Q: What does one-shot HSE06 on r2SCAN+rVV10 orbitals and geometries give for a substrate-free ZrO2 film 6 cation layers thick, cut parallel to the (111) plane of the monoclinic P21/c crystal (2 Zr of the outermost cation layer replaced by Y, with 1 O vacancy, per 49 Å² cell, no adsorbates) (remark: the same calculation in r2SCAN+rVV10 missed its lab check)?
A: The E_seg (vs. film center, negative = favorable) is -0.828 eV per Y.

Task: estimate the one-shot HSE06 on r2SCAN+rVV10 orbitals and geometries result for a free-standing (001) film of 6 cation layers cut from antipolar orthorhombic (Pbca) HfO2 (indexed on a 10.0 × 5.2 × 5.0 Å cell, bare, doped with 2 Y for Hf and 1 O vacancy per 52 Å² cell, dopants in the second cation layer) (remark: the same calculation in r2SCAN+rVV10 missed its lab check; includes a lasting rearrangement of the host; includes a move of the O vacancy to the surface; includes a rearrangement of a face with the dopants in the middle).
Answer: E_seg (vs. film center, negative = favorable) -0.380 eV per Y